When SiMe3(OMe) adsorbed on β-Si3N4(0001) with 6.0 NH2 and 6.0 NH per nm² (coverage 0.67 × 10¹⁴ cm⁻², molecular state) is calculated with r2SCAN+rVV10 (remark: not checked against measurements), the E$_{ads}$ (negative for stable adsorption) is -0.49 eV.
When gaseous ScCp2 (name: bis(cyclopentadienyl)scandium) is calculated with binary-encounter-Bethe (BEB) theory on Hartree-Fock orbitals with an ωB97M-V threshold (remark: not checked against measurements; Hartree-Fock's electronic state may differ from DFT's), the total electron impact ionisation cross-section at 8 eV is 0.459 Å², the total electron impact ionisation cross-section at 10 eV is 1.74 Å², the total electron impact ionisation cross-section at 12 eV is 3.50 Å², the total electron impact ionisation cross-section at 15 eV is 6.02 Å², the total electron impact ionisation cross-section at 20 eV is 11.2 Å² and the total electron impact ionisation cross-section at 30 eV is 18.7 Å².
We ran r²SCAN on an O atom (neighbours Ga at 1.85 Å (which has 4 O), Zn at 1.87 Å (3 O), Ga at 2.13 Å (5 O), In at 2.28 Å (6 O)) in reduced-density amorphous InGaZnO$_4$ (ρ = 5.53 g cm⁻³) (no defects, quench #3) (remark: not checked against measurements; a learned potential made the glass) and found that its O 1s BE shift (initial state only) vs. mean O BE of the defect-free film is 0.17 eV.
When Al2O3 (R-3c) (corundum-type structure, in compression along [2-1-10], other stresses relaxed) is calculated with r²SCAN, the transverse strain along [01-10] at 0.8% compressive strain is 0.3 %, the transverse strain along [01-10] at 2% compressive strain is 0.6 %, the transverse strain along [01-10] at 4% compressive strain is 1.4 %, the transverse strain along [01-10] at 6% compressive strain is 2.2 %, the transverse strain along [01-10] at 8% compressive strain is 3.2 % and the transverse strain along [01-10] at 10% compressive strain is 4.5 %.
We ran PBEsol + Boltzmann transport with a constant mean free path on Pt2Mo-type VNi2 (Immm) (r2SCAN structure, axes a < b < c) (remark: the same calculation in r2SCAN missed its lab check; so anisotropic that a polycrystal's value can lie far from the mean) and found that its Hall carrier density at 295 K from the absolute value of the average Hall coefficient is 12.8 ×10²² cm⁻³ and its Hall-effect mobility at 295 K per nm of carrier mean free path is 0.725 cm2/V·s.
We ran HISS on As$_\text{Hf}$ in monoclinic hafnium(IV) oxide (P2$_1$/c) (spin-polarized, total moment 0 μB at charge state +1 and 1 μB at charge state 0) (remark: one charge is never the lowest (negative U); such values missed their lab check) and found that its classical (Franck-Condon) emission energy for radiative electron capture at charge +1 is 0.63 eV and its vertical defect-to-conduction-band transition energy, initial charge 0 is 5.52 eV.
When the Au$_\text{Si}$–H$_\text{i}$ pair in elemental silicon (Si) (charge q = 0, electron spin 1, symmetry ≈ Cs) is calculated with HSE06 (remark: the ground state is unsure), the net spin magnetization summed over all Au sites is 0.31 electrons, the net spin magnetization summed over all H sites is 0.05 electrons and the net spin magnetization summed over all Si sites is 1.64 electrons.
When loss of the cyclic CH$_2$CH$_2$CHCHCH$_2$CHCHCH ligand from adsorbed Rh(cyclo-CH$_2$CH$_2$CHCHCH$_2$CHCHCH) to the Rh(111) surface, leaving Rh* is calculated with harmonic transition-state theory on optB88-vdW//rev-vdW-DF2 (remark: the same calculation in rev-vdW-DF2 missed its lab check on barriers; a much lower path may exist; DFT didn't follow the whole path), the lg(k$_{fwd}$/s⁻¹) at 200 °C is 0.6, the lg(k$_{fwd}$/s⁻¹) at 300 °C is 2.6, the lg(k$_{fwd}$/s⁻¹) at 400 °C is 4.0 and the log10 of the reverse rate constant in s⁻¹ at 300 °C, per site at unit coverages is 5.3.
When AlMeCl2 adsorbed on bare NiSi(010), in the setting Pnma, whose b is the shortest axis (coverage 0.89 × 10¹⁴ cm⁻², molecular state) is calculated with r2SCAN+rVV10 (remark: the thin slab distorts; the surface is metastable, as it has a lower form; at best metastable, as a reacted form is lower in r2SCAN+rVV10), the closest bonding distance of adsorbate Al to surface Si is 2.49 Å, the closest bonding distance of adsorbate Cl to surface Ni is 2.38 Å, the closest bonding distance of adsorbate Cl to surface Si is 2.29 Å, the largest change in Al–Cl bond distance upon adsorption is 0.242 Å, the largest change in Al–C bond distance upon adsorption is 0.016 Å and the largest change in C–H bond distance upon adsorption is 0.003 Å.
We ran r2SCAN+SOC on BaRu$_2$Ge$_2$ (Fddd) (r²SCAN geometry, a < b < c setting) and found that its specific Sharvin conductance, (001) plane is 0.0922 ×10¹⁵ S/m², its specific Sharvin conductance, (100) plane is 0.141 ×10¹⁵ S/m², its specific Sharvin conductance, (010) plane is 0.177 ×10¹⁵ S/m², its specific Sharvin conductance, (110) plane is 0.145 ×10¹⁵ S/m², its specific Sharvin conductance, (101) plane is 0.131 ×10¹⁵ S/m² and its specific Sharvin conductance, (011) plane is 0.148 ×10¹⁵ S/m².
We ran r2SCAN+rVV10 on the monoclinic P21/c phase of HfO$_2$ with 12.5% of its cations replaced by Si plane by plane in adjacent cation planes normal to a of the polar phase (Hf$_{28}$Si$_4$O$_{64}$ periodic cell, no epitaxial constraint, relaxed lattice) and found that its effective coordination of Si atoms is 4.6, its mean Si bond length is 1.729 Å, its effective coordination of Hf atoms is 6.4, its mean Hf bond length is 2.111 Å, its effective coordination of O atoms is 2.9 and its mean O bond length is 2.028 Å.
We ran r²SCAN on an ordered alloy with In on 1 of 6 Ga sites in GaN (P63mc) (wurtzite structure, neutral Ga5InN6 cell of symmetry P31m, in tension along [0001], other stresses relaxed) and found that its ε$_{trans}$ along [2-1-10] at ε$_{axial}$ = +1% is -0.2 %, its ε$_{trans}$ along [2-1-10] at ε$_{axial}$ = +2.5% is -0.5 %, its ε$_{trans}$ along [2-1-10] at ε$_{axial}$ = +5% is -0.9 %, its ε$_{trans}$ along [2-1-10] at ε$_{axial}$ = +7.5% is -1.2 %, its ε$_{trans}$ along [2-1-10] at ε$_{axial}$ = +10% is -1.4 % and its ε$_{trans}$ along [2-1-10] at ε$_{axial}$ = +12.5% is -1.5 %.
We ran r²SCAN on an extra Rh atom in amorphous HfO2 (charge +3, mean over cells' lowest sites) (remark: a learned potential made the glass) and found that its QTAIM charge of Rh is 1.28 e and its net spin moment is 0 Bohr magnetons.
When BH adsorbed on W(110) (1.14 nm² surface supercell) is calculated with r2SCAN+rVV10//rev-vdW-DF2 (remark: lies above a mixture of thinner and denser layers in rev-vdW-DF2), the integral formation energy per adsorbate at 2.6 nm⁻², BH$_3$(g)/H$_2$(g) references is -2.28 eV and the integral formation energy per adsorbate at 10.5 nm⁻², BH$_3$(g)/H$_2$(g) references is -2.16 eV.
When a ferroelectric Pca2_1 ZrO$_2$(001) film sandwiched between Pd(111) electrodes under short-circuit conditions (8 cation layers, mismatch taken up by straining the fcc Pd, abrupt interfaces, no domain walls, P = 0 taken at cubic fluorite) is calculated with LDA on r2SCAN+rVV10 geometries (remark: the same calculation in r2SCAN+rVV10 missed its lab check; the electrode is strained by up to 5.9%; includes any change in the interface's bonding), the change in electron Schottky barrier height on polarization reversal (P away from minus toward the electrode) is -0.31 eV.
We ran r2SCAN+rVV10 on an O vacancy near the interface of SiO$_2$ on Si$_{0.75}$Ge$_{0.25}$(001) at the in-plane lattice constant of Si (0.9 Å into the Si0.75Ge0.25 from interface 1, total charge 0, reaction: Si-Si + HF → Si-F + H-Si) (remark: one path at one site in one model; not checked against measurements) and found that its transition-state energy relative to the isolated neutral site and gas-phase HF is 0.58 eV and its energy change from the isolated neutral site and gaseous HF to the final state is -1.79 eV.
When vacancies created by randomly removing Al atoms in nickel monoaluminide (NiAl) (Pm-3m) (concentration 12% on the aluminum sublattice, 6.1 per 100 sites overall) is calculated with PBEsol, the shortest Al–Al distance is 2.73 Å, the shortest Al–Ni distance is 2.36 Å and the shortest Ni–Ni distance is 2.45 Å.
When an In atom (neighbours O at 2.05, 2.12, 2.17 and 2.20 Å; nearest metal Zn at 2.93 Å; 2.05 Å from the defect) at an O vacancy (charge +1; the missing O was bonded to 1 In and 2 Zn; nearest metals Zn at 1.9 Å, Zn at 1.9 Å, In at 2.1 Å, Zn at 3.3 Å and Zn at 3.4 Å) in amorphous In-Zn-O with In:Zn = 1:2 is calculated with LAK on r2SCAN geometries (remark: not checked against measurements; a learned potential made the glass; the isotropic part lacks core polarization; this form is never the stable one in HSE06), the ¹¹⁵In isotropic hyperfine coupling constant is 560 MHz, the ¹¹⁵In HFCC (smallest-magnitude principal component) is 523 MHz, the intermediate-magnitude principal value of the ¹¹⁵In hyperfine tensor is 529 MHz and the A$_{max}$(¹¹⁵In) (hyperfine principal value of largest magnitude) is 628 MHz.
When the reaction H2O* + O* → 2 OH* on Al-terminated RuAl(100) precovered with 20.5 O per nm² (1.07 nm² surface supercell) is calculated with r2SCAN+rVV10//rev-vdW-DF2 (remark: not checked against measurements; the surface itself rearranges; an adsorbed state may be short-lived; the layer rearranges into a higher form than its reference, and a lower one may exist; the layer has a lower arrangement that the search missed; may include a further rebuilding of the surface), the reaction energy for separately adsorbed reactants and products is -2.98 eV.
We ran harmonic transition-state theory on RPBE//rev-vdW-DF2 on MoO$_2$Br$_2$* + SiH$_3$* → MoO$_2$Br* + SiH$_3$Br* on tetragonal MoSi$_2$(112) (Si termination) (remark: the surface itself rearranges) and found that its log10 of the reverse rate constant in s⁻¹ at 300 °C, per site at unit coverages is 1.4.
When the transition state of the gas-phase reaction Ru(C2H5)Cp(CO)2 + cyclo[NHSiH2NHSiH2] → Ru(NHSiH2NHSiH2CH2CH3)Cp(CO)2 (singlet path; second reactant: a molecular model of a silazane ring of two Si; surface modeled: silicon nitride) is calculated with ωB97X-D3(BJ), the bond-forming Si···C distance is 2.04 Å and the Mayer bond order between the bond-forming Si and C atoms is 0.73.
When Te$_\text{As}$ in gallium monoarsenide (GaAs) (1E20 defects/cc, defect charge +1, free-carrier scattering off) is calculated with HSE06 (partly with r2SCAN force constants) + T-matrix and Boltzmann transport (remark: the same calculation in r2SCAN missed its lab check on dopants that give free carriers; the defect's scattering is probably a little low), the κ$_L$ (300 K, defect IFC perturbation only) is 40.3 W/(m K).
When 1,3-diisopropylimidazol-2-ylidene adsorbed on clean TiN(100) surface (1.16 nm² surface unit cell) is calculated with rev-vdW-DF2//r2SCAN+rVV10 (remark: not checked against measurements; crowded by its periodic images), the molecular adsorption energy, E(surface + molecule) − E(surface) − E(molecule) is -1.56 eV.
When Pca2_1 ZrO$_2$:(Al,Ti) with 12.5% Al and 6.25% Ti on the cation sublattice and 3.12% charge-compensating V_O on the O sublattice (σ = 0, single SQS configuration, Zr$_{26}$Al$_4$Ti$_2$O$_{62}$) is calculated with r2SCAN+rVV10, the effective coordination of Al atoms is 4.8, the mean Al bond length is 1.867 Å, the effective coordination of Zr atoms is 6.3, the mean Zr bond length is 2.125 Å, the effective coordination of Ti atoms is 4.8 and the mean Ti bond length is 1.936 Å.